First-principles data

Compound	Space group	System	Method	Remark	Result
KCu4As2	R-3m	r2SCAN structure	r²SCAN + spin-orbit coupling	-	specific Sharvin conductance, (0001) plane 0.0296 ×10¹⁵ S/m²; specific Sharvin conductance, (10$\bar{1}$0) plane 0.462 ×10¹⁵ S/m²; specific Sharvin conductance, (11$\bar{2}$0) plane 0.438 ×10¹⁵ S/m²; specific Sharvin conductance, (10$\bar{1}$1) plane 0.458 ×10¹⁵ S/m²
In$_{2}$AuCa	Cmcm	r²SCAN meta-GGA geometry, axes labelled b, c, a from longest to shortest	r²SCAN + spin-orbit coupling	-	specific Sharvin conductance, (001) plane 0.333 ×10¹⁵ S/m²; specific Sharvin conductance, (100) plane 0.399 ×10¹⁵ S/m²; specific Sharvin conductance, (010) plane 0.308 ×10¹⁵ S/m²; specific Sharvin conductance, (110) plane 0.387 ×10¹⁵ S/m²; specific Sharvin conductance, (101) plane 0.391 ×10¹⁵ S/m²; specific Sharvin conductance, (011) plane 0.337 ×10¹⁵ S/m²
Mg3Pt	P63/mmc	r2SCAN structure	GGA-PBEsol	-	specific Sharvin conductance, (0001) plane 0.677 ×10¹⁵ S/m²; specific Sharvin conductance, (10$\bar{1}$0) plane 0.665 ×10¹⁵ S/m²; specific Sharvin conductance, (11$\bar{2}$0) plane 0.650 ×10¹⁵ S/m²; specific Sharvin conductance, (10$\bar{1}$1) plane 0.690 ×10¹⁵ S/m²
rock-salt NbC	Fm-3m	r2SCAN structure	r2SCAN meta-GGA	-	specific Sharvin conductance, (001) plane 0.920 ×10¹⁵ S/m²; specific Sharvin conductance, (110) plane 1.05 ×10¹⁵ S/m²; specific Sharvin conductance, (111) plane 1.11 ×10¹⁵ S/m²
Al$_{3}$Zr$_{3}$C$_{5}$	P6$_{3}$/mmc	r2SCAN-relaxed structure	LAK	-	specific Sharvin conductance, (0001) plane 0.0330 ×10¹⁵ S/m²; specific Sharvin conductance, (10$\bar{1}$0) plane 0.283 ×10¹⁵ S/m²; specific Sharvin conductance, (11$\bar{2}$0) plane 0.285 ×10¹⁵ S/m²; specific Sharvin conductance, (10$\bar{1}$1) plane 0.282 ×10¹⁵ S/m²
body-centered cubic Li	-	-	HSE06 hybrid DFT	not checked against measurements	specific Sharvin conductance, (001) plane 0.775 ×10¹⁵ S/m²; specific Sharvin conductance, (110) plane 0.769 ×10¹⁵ S/m²; specific Sharvin conductance, (111) plane 0.791 ×10¹⁵ S/m²; ballistic conductance per area, mean over all planes 0.776 ×10¹⁵ S/m²
CuZr$_{2}$	I4/mmm	r2SCAN-relaxed structure	LAK	the lattice has imaginary phonons at 295 K in one or more functionals	specific Sharvin conductance, (001) plane 0.328 ×10¹⁵ S/m²; specific Sharvin conductance, (100) plane 0.485 ×10¹⁵ S/m²; specific Sharvin conductance, (110) plane 0.468 ×10¹⁵ S/m²; specific Sharvin conductance, (101) plane 0.476 ×10¹⁵ S/m²; specific Sharvin conductance, (111) plane 0.467 ×10¹⁵ S/m²
Pd3Bi2S2	I213	r2SCAN structure	HSE06 hybrid DFT	-	specific Sharvin conductance, (001) plane 0.250 ×10¹⁵ S/m²; specific Sharvin conductance, (110) plane 0.252 ×10¹⁵ S/m²; specific Sharvin conductance, (111) plane 0.257 ×10¹⁵ S/m²
La5Pb3As	P63/mcm	r2SCAN structure	r²SCAN + spin-orbit coupling	its Fermi surface is small, so slight doping could change this greatly	specific Sharvin conductance, (0001) plane 0.0192 ×10¹⁵ S/m²; specific Sharvin conductance, (10$\bar{1}$0) plane 0.0163 ×10¹⁵ S/m²; specific Sharvin conductance, (11$\bar{2}$0) plane 0.0163 ×10¹⁵ S/m²; specific Sharvin conductance, (10$\bar{1}$1) plane 0.0184 ×10¹⁵ S/m²
Pb$_{4}$Pt	P4/nbm	r2SCAN-relaxed structure	LAK	-	specific Sharvin conductance, (001) plane 0.431 ×10¹⁵ S/m²; specific Sharvin conductance, (100) plane 0.431 ×10¹⁵ S/m²; specific Sharvin conductance, (110) plane 0.439 ×10¹⁵ S/m²; specific Sharvin conductance, (101) plane 0.454 ×10¹⁵ S/m²; specific Sharvin conductance, (111) plane 0.454 ×10¹⁵ S/m²
PdSr$_{2}$	Pnma	r2SCAN-relaxed structure, b < a < c	r2SCAN meta-GGA	-	specific Sharvin conductance, (001) plane 0.189 ×10¹⁵ S/m²; specific Sharvin conductance, (100) plane 0.172 ×10¹⁵ S/m²; specific Sharvin conductance, (010) plane 0.154 ×10¹⁵ S/m²; specific Sharvin conductance, (110) plane 0.164 ×10¹⁵ S/m²; specific Sharvin conductance, (101) plane 0.181 ×10¹⁵ S/m²; specific Sharvin conductance, (011) plane 0.168 ×10¹⁵ S/m²
fcc Cu	-	-	TASK	not checked against measurements	specific Sharvin conductance, (001) plane 1.10 ×10¹⁵ S/m²; specific Sharvin conductance, (110) plane 1.17 ×10¹⁵ S/m²; specific Sharvin conductance, (111) plane 1.12 ×10¹⁵ S/m²; ballistic conductance per area, mean over all planes 1.14 ×10¹⁵ S/m²
PdMg$_{2}$La	Cmcm	r²SCAN meta-GGA geometry, axes labelled b, c, a from longest to shortest	r2SCAN meta-GGA	-	specific Sharvin conductance, (111) plane 0.413 ×10¹⁵ S/m²
Ni$_{2}$YGe$_{2}$	I4/mmm	-	RPBE	not checked against measurements	specific Sharvin conductance, (001) plane 0.711 ×10¹⁵ S/m²; specific Sharvin conductance, (100) plane 0.600 ×10¹⁵ S/m²; specific Sharvin conductance, (110) plane 0.585 ×10¹⁵ S/m²; specific Sharvin conductance, (101) plane 0.645 ×10¹⁵ S/m²; specific Sharvin conductance, (111) plane 0.613 ×10¹⁵ S/m²; ballistic conductance per area, mean over all planes 0.655 ×10¹⁵ S/m²
Nb5Si3B	P63/mcm	r2SCAN structure	GGA-PBEsol	-	specific Sharvin conductance, (0001) plane 0.505 ×10¹⁵ S/m²; specific Sharvin conductance, (10$\bar{1}$0) plane 0.442 ×10¹⁵ S/m²; specific Sharvin conductance, (11$\bar{2}$0) plane 0.442 ×10¹⁵ S/m²; specific Sharvin conductance, (10$\bar{1}$1) plane 0.478 ×10¹⁵ S/m²
Cu3Au-type InMg$_{3}$	-	-	r²SCAN + spin-orbit coupling	not checked against measurements	specific Sharvin conductance, (001) plane 0.751 ×10¹⁵ S/m²; specific Sharvin conductance, (110) plane 0.768 ×10¹⁵ S/m²; specific Sharvin conductance, (111) plane 0.762 ×10¹⁵ S/m²; ballistic conductance per area, mean over all planes 0.763 ×10¹⁵ S/m²